First-principles data

| crystal | case | theory | remark | multiplicity of the electronic ground state |
|---|---|---|---|---|
| gaseous Ni(OH)⁻ | anion of: hydroxonickel | ωB97M-V//ωB97X-D3(BJ) | a ground state's spin is unsure | 3 |
| gaseous WCl5(AsH3)⁺ | cation of: (arsine)pentachlorotungsten | ωB97M-V//ωB97X-D3(BJ) | - | 1 |
| gaseous CoClBr2 | name: dibromochlorocobalt | ωB97M-V//ωB97X-D3(BJ) | - | 5 |
| gaseous FeBr2⁺ | cation of: iron dibromide | ωB97M-V//ωB97X-D3(BJ) | - | 6 |